Simulation summary

DFT-r2SCAN predicts that tetragonal PdNi2P (I-4, no. 82) has an enthalpy of formation of -0.44 eV per atom.
r²SCAN+U predicts that orthorhombic FeLiGeO4 (Imma, no. 74) has an enthalpy of formation of -1.95 eV per atom.